Computed values

crystal  space group  case  functional  remark  result
Pd<sub>4</sub>AgAu<sub>2</sub>  C2/m  -  EAM (force field)  -  polycrystalline shear modulus in the Voigt-Reuss-Hill approximation 39.13 GPa; Young's modulus (Voigt–Reuss–Hill average) 109.1 GPa; highest phonon frequency at q = 0 for the cell used in the calculation 192.6 cm^-1; E − E(C2/c ordering) 0.332 meV atom⁻¹; Poisson's ratio (Voigt–Reuss–Hill average) 0.394; longitudinal sound speed in the polycrystalline material 3.983 km s⁻¹
NaCrS<sub>2</sub> (sodium thiochromite)  P-3m1  cell parameters taken from NaRhS<sub>2</sub>  HSE06  -  polycrystalline shear modulus in the Voigt-Reuss-Hill approximation 44.48 GPa; Young's modulus (Voigt–Reuss–Hill average) 110.2 GPa; elastic constant C<sub>11</sub> 145.4 GPa; elastic constant C<sub>12</sub> 42.14 GPa; elastic constant C<sub>13</sub> 34.34 GPa; elastic constant C<sub>33</sub> 123.8 GPa
AuIn<sub>3</sub>P<sub>2</sub>Te<sub>2</sub>  P-4m2  -  r2SCAN  -  polycrystalline shear modulus in the Voigt-Reuss-Hill approximation 22.12 GPa; Young's modulus (Voigt–Reuss–Hill average) 58.84 GPa; elastic constant C<sub>11</sub> 90.93 GPa; elastic constant C<sub>12</sub> 32.98 GPa; elastic constant C<sub>13</sub> 48.26 GPa; elastic constant C<sub>33</sub> 78.68 GPa
HfZr<sub>3</sub>P<sub>4</sub>  P3m1  -  PET-OMat-S (machine-learned potential)  -  polycrystalline shear modulus in the Voigt-Reuss-Hill approximation 79.75 GPa; Young's modulus (Voigt–Reuss–Hill average) 200.4 GPa; E − E(P-3m1 ordering) -0.708 meV atom⁻¹; Poisson's ratio (Voigt–Reuss–Hill average) 0.256; longitudinal sound speed in the polycrystalline material 6.145 km s⁻¹; polycrystalline transverse sound velocity 3.517 km s⁻¹
Na3BrI2  Cc  P1 order with 56% unlike pairs  MACE-MPA-0 (machine-learned potential)  -  polycrystalline shear modulus in the Voigt-Reuss-Hill approximation 1.40 GPa; Young's modulus (Voigt–Reuss–Hill average) 4.04 GPa; highest phonon frequency at q = 0 for the cell used in the calculation 164.2 cm^-1; E − E(Imm2 ordering) -0.569 meV atom⁻¹; Poisson's ratio (Voigt–Reuss–Hill average) 0.445; longitudinal sound speed in the polycrystalline material 2.321 km s⁻¹
Cd2SiO4  Pbam  -  PBEsol  -  polycrystalline shear modulus in the Voigt-Reuss-Hill approximation 59.35 GPa; Young's modulus (Voigt–Reuss–Hill average) 160.7 GPa; Poisson's ratio (Voigt–Reuss–Hill average) 0.354; longitudinal sound speed in the polycrystalline material 6.151 km s⁻¹; polycrystalline transverse sound velocity 2.926 km s⁻¹
FeSn<sub>4</sub>  P4/mcc  -  MACE-MPA-0 (machine-learned potential)  -  polycrystalline shear modulus in the Voigt-Reuss-Hill approximation 12.49 GPa; Young's modulus (Voigt–Reuss–Hill average) 33.98 GPa; elastic constant C<sub>11</sub> 53.66 GPa; elastic constant C<sub>12</sub> 24.07 GPa; elastic constant C<sub>13</sub> 37.84 GPa; elastic constant C<sub>33</sub> 69.57 GPa
CoPtNi<sub>5</sub>  R3m  -  EAM (force field)  -  polycrystalline shear modulus in the Voigt-Reuss-Hill approximation 69.09 GPa; Young's modulus (Voigt–Reuss–Hill average) 183.7 GPa; elastic constant C<sub>11</sub> 293.9 GPa; elastic constant C<sub>12</sub> 135.8 GPa; elastic constant C<sub>13</sub> 113.0 GPa; elastic constant C<sub>33</sub> 303.5 GPa
AuAlSiSe<sub>4</sub>  I-4  -  SevenNet-0 (machine-learned potential)  -  polycrystalline shear modulus in the Voigt-Reuss-Hill approximation 15.56 GPa; Young's modulus (Voigt–Reuss–Hill average) 40.52 GPa; elastic constant C<sub>11</sub> 47.86 GPa; elastic constant C<sub>12</sub> 23.05 GPa; elastic constant C<sub>13</sub> 29.11 GPa; elastic constant C<sub>33</sub> 50.93 GPa
In<sub>5</sub>GaP<sub>3</sub>Sb<sub>3</sub>  P3m1  -  r2SCAN  -  polycrystalline shear modulus in the Voigt-Reuss-Hill approximation 27.86 GPa; Young's modulus (Voigt–Reuss–Hill average) 71.47 GPa; elastic constant C<sub>11</sub> 95.81 GPa; elastic constant C<sub>12</sub> 36.58 GPa; elastic constant C<sub>13</sub> 29.59 GPa; elastic constant C<sub>33</sub> 110.3 GPa
Ca<sub>8</sub>Rh  Fm-3m  -  HSE06  -  polycrystalline shear modulus in the Voigt-Reuss-Hill approximation 8.29 GPa; Young's modulus (Voigt–Reuss–Hill average) 21.59 GPa; elastic constant C<sub>11</sub> 24.48 GPa; elastic constant C<sub>12</sub> 15.02 GPa; elastic constant C<sub>44</sub> 12.07 GPa; Poisson's ratio (Voigt–Reuss–Hill average) 0.302
Mn<sub>4</sub>GeTe<sub>5</sub>  R-3m  -  PET-OMat-S (machine-learned potential)  not the ground state  polycrystalline shear modulus in the Voigt-Reuss-Hill approximation 24.99 GPa; Young's modulus (Voigt–Reuss–Hill average) 62.92 GPa; elastic constant C<sub>11</sub> 74.11 GPa; elastic constant C<sub>12</sub> 23.92 GPa; elastic constant C<sub>13</sub> 31.22 GPa; elastic constant C<sub>33</sub> 71.07 GPa
InYSe2  Cmme  -  SevenNet-0 (machine-learned potential)  -  polycrystalline shear modulus in the Voigt-Reuss-Hill approximation 11.88 GPa; Young's modulus (Voigt–Reuss–Hill average) 31.53 GPa; highest phonon frequency at q = 0 for the cell used in the calculation 187.6 cm^-1; Poisson's ratio (Voigt–Reuss–Hill average) 0.327; longitudinal sound speed in the polycrystalline material 2.853 km s⁻¹; polycrystalline transverse sound velocity 1.446 km s⁻¹
Cr2Zn2CoNi  Amm2  -  PET-OMat-S (machine-learned potential)  -  polycrystalline shear modulus in the Voigt-Reuss-Hill approximation 67.49 GPa; Young's modulus (Voigt–Reuss–Hill average) 176.4 GPa; Poisson's ratio (Voigt–Reuss–Hill average) 0.307; longitudinal sound speed in the polycrystalline material 5.462 km s⁻¹; polycrystalline transverse sound velocity 2.881 km s⁻¹; Θ<sub>D</sub> (elastic) 418.9 K
Hf<sub>3</sub>Pt<sub>2</sub>NiSi<sub>3</sub>  P3m1  -  PBEsol  -  polycrystalline shear modulus in the Voigt-Reuss-Hill approximation 75.95 GPa; Young's modulus (Voigt–Reuss–Hill average) 198.7 GPa; elastic constant C<sub>11</sub> 275.9 GPa; elastic constant C<sub>12</sub> 124.6 GPa; elastic constant C<sub>13</sub> 114.4 GPa
Cu<sub>6</sub>S<sub>5</sub>Se  R3m  -  PET-OMAD-S (machine-learned potential)  -  polycrystalline shear modulus in the Voigt-Reuss-Hill approximation 16.66 GPa; Young's modulus (Voigt–Reuss–Hill average) 47.09 GPa; elastic constant C<sub>11</sub> 110.3 GPa; elastic constant C<sub>12</sub> 80.27 GPa; elastic constant C<sub>13</sub> 74.68 GPa; elastic constant C<sub>33</sub> 131.3 GPa